## YPd2Sn [Fm-3m], at 10 GPa
PET-OMAD-S (machine-learned potential) results
remark: without LO-TO splitting
maximum zone-center phonon frequency (no LO-TO splitting): 199 cm^-1